## TaMo3Se5Te3 (space group Pm)
DFT-LDA results
calculated Eg: 0.00 eV

## NaTlO (space group P63mc), +0.5% biaxial strain in the (0001) plane
PBE0@PBE results
calculated Eg: 2.43 eV

## MgCdZnS3 (space group P3m1), +1.2% biaxial strain in the (0001) plane
HSE06@PBE results
calculated Eg: 2.54 eV

## MgScS2I (space group I-4m2)
hybrid DFT (HSE06) results
calculated Eg: 3.16 eV

## alpha-Ti3AlC2, (0001) biaxial strain, ε = +1.5%
DFT (PBEsol) results
calculated Eg: 0.00 eV
experimental value: unstrained Ti3AlC2 (MAX phase, P63/mmc): band gap 0 eV (a metal, no gap)

## WMoTe4 (space group P-3m1), -0.75% biaxial strain in the (0001) plane
HSE06@PBE results
calculated Eg: 1.08 eV

## Al2TaNbO8 (space group Cm), +3% uniaxial strain along [100], other dimensions held
DFT (PBEsol) results
calculated Eg: 3.00 eV

## AuAlSe2, two-dimensional crystal, ε_biax = +3% in plane
DFT-LDA results
calculated Eg: 0.98 eV

## Ba2ZrPbO6 (space group P4/mmm), (001) biaxial strain, ε = +3%
HSE06@PBE results
calculated Eg: 1.34 eV

## SnCdGe2N4 (space group Cm)
r2SCAN+D3(BJ) results
calculated Eg: 0.47 eV

## Zr4Ni4GeSi3 (space group Pm), on the lattice of Ti4Ni4GeSi3
DFT (PBEsol) results
calculated Eg: 0.00 eV

## HfTiO4 (space group Pc)
hybrid DFT (HSE06) results
calculated Eg: 4.83 eV
experimental value: HfTiO4 (orthorhombic, Pbcn): optical gap 3.42 eV (film, annealed, indirect allowed transition, XPS Hf:Ti 0.38:0.62, optical absorption)